Simulation summary

C4Cl6Ge2O4Ru (P21/c), at 2 GPa by r²SCAN+rVV10 (remark: doubtful) -> m_h* (harmonic average over directions) 3.265 m_0
LuAlO3 (R3m, rhombohedral), on the lattice of BiAlO3 by PBEsol -> m_h* (harmonic average over directions) 1.027 m_0, median optical transition energy 8.430 eV